Computed values

crystal & symmetry & system & theory & remark & result \\
\hline
fcc Cu & - & - & LDA & - & density of states within about 0.4 eV of the Fermi level 0.281 states/eV per atom \\
TiMoSe4 & P-6m2, hexagonal & V_Se[0] (next to 3 Ti), supercell of 24 atoms & LDA & - & density of states within about 0.4 eV of the Fermi level 0.285 states/eV per atom \\
NbWMo2S8 & P3m1, trigonal & Sb_Mo (site 2 of 2), 1 out of 6 & LDA & - & density of states within about 0.4 eV of the Fermi level 0.271 states/eV per atom \\
FeCoPtNi & Pmmm, orthorhombic & Al_Ni, 25% Al doping & BLYP & - & density of states within about 0.4 eV of the Fermi level 0.821 states/eV per atom; spin polarisation near the Fermi level -49.82 %; net spin moment of the cell 20.56 μB; largest spin moment on one atom 2.784 μB \\
ZnSiPAs & R3m, rhombohedral & Bi_Zn, 1 out of 7 & LDA & - & density of states within about 0.4 eV of the Fermi level 0.322 states/eV per atom \\
α′-Ag3In & Pm-3m & neutral Ag vacancy, 32-atom cell & PBE+D3(BJ) & doubtful & density of states within about 0.4 eV of the Fermi level 0.352 states/eV per atom \\
TaSi5C6 & P3m1, trigonal & - & GFN1-xTB (tight binding) & - & density of states within about 0.4 eV of the Fermi level 0.195 states/eV per atom \\
NbMoS4 & P-6m2, hexagonal & As_S (next to 3 Nb), 1 out of 16 & GFN1-xTB (tight binding) & - & density of states within about 0.4 eV of the Fermi level 0.615 states/eV per atom \\
W2Mo3Si3 & Ibam, orthorhombic & Bi_Si (next to 4 Mo, 2 Si and 4 W), 8.33% Bi doping & r2SCAN & - & density of states within about 0.4 eV of the Fermi level 0.579 states/eV per atom \\
AgAl5 & P2/m, monoclinic & B_Al (next to 1 Ag and 11 Al), 1 out of 30 & LDA & - & density of states within about 0.4 eV of the Fermi level 0.348 states/eV per atom \\
HfTi3Si8 & C222 & - & vdW-DF-cx & - & density of states within about 0.4 eV of the Fermi level 0.363 states/eV per atom \\
TaW7N8 & Pm & - & vdW-DF2 & - & density of states within about 0.4 eV of the Fermi level 0.484 states/eV per atom \\
fluorite-type CoSi2 & Fm-3m, cubic & Si_i[0], supercell of 48 atoms & LDA & - & density of states within about 0.4 eV of the Fermi level 0.260 states/eV per atom \\
Hf2TaNbC4 & P2/m, monoclinic & B_C (next to 3 Hf, 1 Nb and 2 Ta), 12.5% B doping & PBEsol & doubtful: the k-mesh, or the interpolation on it, may be too coarse & density of states within about 0.4 eV of the Fermi level 0.285 states/eV per atom \\
WHfS4 & P-6m2, hexagonal & P_S (next to 3 Hf), 25% P doping & r2SCAN & - & density of states within about 0.4 eV of the Fermi level 0.236 states/eV per atom \\
YRu2Si2 & I4/mmm, tetragonal & V_Ru[0], supercell of 25 atoms & rev-vdW-DF2 & - & density of states within about 0.4 eV of the Fermi level 0.538 states/eV per atom \\